Calculated properties

tetragonal titanium platinum bismuth antimonide (Ti3Pt4Bi2Sb2) [I-42m, no. 121] (at 600 K) was studied in r²SCAN, where its phonon thermal conductivity along the a axis equals 4.7 W m⁻¹ K⁻¹, its lattice thermal conductivity κl in the b direction equals 4.7 W m⁻¹ K⁻¹ and its lattice part of the thermal conductivity along c equals 4.4 W m⁻¹ K⁻¹.